Computed values

Crystal & Space group & System & Method & Remark & Result \\
\hline
V5O12 & P1 & neutral O vacancy (site 8 of 12), 34-atom cell & r2SCAN+rVV10 & - & total spin moment per cell 4 Bohr magnetons; largest on-site spin moment 0.754 Bohr magnetons \\
α-Ga2O3 & R-3c & Pt substituting for Ga, 1 in 16 & r2SCAN meta-GGA & - & total spin moment per cell 1 Bohr magnetons; largest on-site spin moment 0.613 Bohr magnetons \\
CdK2N12 & C2/m & neutral K vacancy, calculated in a cell of 45 atoms & DD-RSH-CAM & doubtful & total spin moment per cell 1 Bohr magnetons \\
indium digermanate & Fd-3m & Ge-site Mn, 1/8 substitution & optB88-vdW & - & total spin moment per cell 3 Bohr magnetons; largest on-site spin moment 2.702 Bohr magnetons \\
ZnPbRb2F6 & Fm-3m & F-site O, 1/24 substitution & r2SCAN meta-GGA & - & total spin moment per cell 1 Bohr magnetons; largest on-site spin moment 0.325 Bohr magnetons \\
BiNa2SbTe4 & P2/m & Sb-site Ti, 1/4 substitution & r2SCAN meta-GGA & - & total spin moment per cell 1 Bohr magnetons; largest on-site spin moment 0.994 Bohr magnetons \\
Ba2ScAuO6 & Fm-3m & F substituting for O, 1 in 24 & mBEEF & - & total spin moment per cell 1 Bohr magnetons; largest on-site spin moment 0.402 Bohr magnetons \\
TaZrScO6 & P42nm & neutral Ta vacancy, calculated in a cell of 36 atoms & r2SCAN meta-GGA & - & total spin moment per cell 5 Bohr magnetons; largest on-site spin moment 1.111 Bohr magnetons \\